First-principles data

Compound	Symmetry	Case	Functional	Remark	Result
hexagonal IrRu	P-6m2	-	r²SCAN	-	net magnetic moment μ 0.00 μB/atom
Na2In2SiSe6	Cc	(110) surface	r2SCAN+rVV10	perhaps lowered by a distortion	surface energy 0.40 J m⁻²
monoclinic Cr2GeO13Sb4	Cc	-	r2SCAN+U	-	computed energy band gap 0.00 eV
Cd2Ti4N3	P-6m2	-	r²SCAN	-	E_f -1.36 eV/atom
triclinic Ge2S16Se13W8	P-1	neutral tungsten vacancy defect	r2SCAN+rVV10	-	change in total supercell magnetisation on introducing a vacancy 0.00 Bohr magnetons
W2Tc2O13	C2	-	r2SCAN+U+rVV10	-	net magnetic moment μ 0.00 μB/atom
monoclinic lithium gadolinium double molybdate	P2/c	-	r²SCAN	-	V/N 12.3 Å³/atom
orthorhombic GaIn5KPt3 (001)	Pmmn	-	r2SCAN+rVV10	-	surface energy 0.19 J m⁻²